| Compound | Space group | Case | Functional | Remark | Result | measured |
|---|---|---|---|---|---|---|
| Ti$_2$IrCo$_2$PtAl$_2$ | P$\bar{4}$m2, #115 | - | rev-vdW-DF2 | - | density of states within about 0.4 eV of the Fermi level 0.622 states/eV per atom; spin polarisation near the Fermi level 15.68 %; largest spin moment on one atom 1.084 μB | - |
| CaO(10$\bar{1}$1) surface | P6$_3$/mmc, #194 | 8.3 Å slab | LDA | - | theoretical band gap 2.22 eV | bulk CaO (Fm-3m): band gap 6.9 eV (direct, optical) |
| BaCa$_2$Mg$_2$In$_2$(11$\bar{2}$0) surface | R$\bar{3}$m, #166 | 10.2 Å slab | HSE06 | - | density of states within about 0.2 eV of the Fermi level 0.398 states/eV per atom | - |
| CoNi3Cu4 | P4mm | Cd substituting for Cu (site 2 of 3), 1 in 16 | r²SCAN | - | substitution energy 0.55 eV | - |
| Hf$_3$ZrS$_4$Se$_4$ | P2/m, #10 | neutral Se-site vacancy (next to 1 Hf and 2 Zr), 24-site supercell | rVV10 | doubtful: the moment doesn't fit the electron count, so bands are partly filled on this k-mesh | net spin moment of the cell 1.648 μB; largest spin moment on one atom 0.241 μB | - |
| Y$_3$Pd$_2$Zn | P4/mmm, #123 | - | LDA (VWN) | - | density of states within about 0.4 eV of the Fermi level 0.719 states/eV per atom | - |
| HfRh2Ga | I4/mmm | - | HSE06 | - | density of states within about 0.4 eV of the Fermi level 0.207 states/eV per atom | - |
| NbTe$_4$ | C2/c, #15 | substitutional Au on the Nb site, substituted fraction x = 1/6 | PBEsol | doubtful | substitution energy 2.97 eV | - |
| Y$_3$PdAg$_2$ | P4/mmm, #123 | - | PET-MAD-S 1.6 (machine-learned potential) | - | bulk modulus 70 GPa | - |
| RuAgO$_3$ | Pmmm, #47 | neutral H interstitial, 30 atoms per supercell, pure elements as reference | SCAN+rVV10 | doubtful: it includes the strain energy of another functional's geometry | defect formation energy -0.27 eV | - |
| intermetallic Rb3KZn2Sn2 | Pm | - | PBEsol | - | mean electron mass 0.53 electron masses | - |
| theta-TaN(11$\bar{2}$0) surface | - | 7.3 Å slab | r²SCAN | - | surface energy 3.43 J/m² | - |
| GeP | - | substitutional As on the P site in a sheet, substituted fraction x = 1/18 | SevenNet-0+D3(BJ) (machine-learned potential) | - | substitution energy -0.05 eV | - |
| Y$_5$SiSe$_4$(100) surface | I4/m, #87 | 4.5 Å slab | r²SCAN | - | theoretical band gap 0.00 eV | - |
| La4Ni3Sb8 | P-4m2 | Bi substituting for Sb (site 3 of 4), 6.25% Bi | r²SCAN | - | lattice constant a 4.433 Å; lattice constant c 19.98 Å; mean distance from the doped site to its 2 nearest neighbours 2.580 Å; change in volume per atom 0.299 % | - |
| HfTe$_2$ | R$\bar{3}$m, #166 | sheet, 1 ML | HSE06+D3(BJ) | doubtful | electron affinity 4.65 eV | - |
| NiAsO$_4$ | I4$_1$md, #109 | - | r²SCAN | - | lattice constant a 6.234 Å; lattice constant c 5.712 Å; density 5.913 g/cm³; mean distance to the nearest neighbour 1.819 Å; mean distance from As to its 6 nearest neighbours 1.852 Å | - |
| Sn$_3$Si$_5$C$_6$Ge$_2$ | R3m, #160 | substitutional N on the C site (site 3 of 6), dopant: N, 5.56% | rVV10 | - | density of states within about 0.4 eV of the Fermi level 0.154 states/eV per atom | - |
| Au$_2$InSn | - | (100) film, t$_{film}$ ≈ 8 Å, surface ∥ parent {11-20}_hex | LDA | - | theoretical band gap 0.00 eV | - |
| PrCo2Si2 | I4/mmm | - | HSE06 | - | density of states within about 0.4 eV of the Fermi level 0.278 states/eV per atom; spin polarisation near the Fermi level 5.13 %; largest spin moment on one atom 1.988 μB | - |
| Ti2RuAl3 | P63/mmc | - | PBEsol | - | volume 15.2 Å³ per atom | - |
| TiTe2 | R-3m | - | r2SCAN+D3(BJ) | - | lattice constant a 3.755 Å; lattice constant c 20.63 Å; density 5.995 g/cm³; mean distance to the nearest neighbour 2.763 Å; mean spacing of the layers 6.876 Å | TiTe2 (P-3m1): density 6.24 g/cm³ |
| Sr$_2$IrPt$_3$Al$_4$ | P$\bar{4}$m2, #115 | neutral Pt-site vacancy (4-fold site), 30 atoms per supercell, pure elements as reference | PBEsol | - | defect formation energy 2.39 eV | - |
| Rb$_2$ReCl$_6$(111) surface | Fm$\bar{3}$m, #225 | 11.5 Å slab | HSE06 | not the ground state | ionization potential 6.54 eV | - |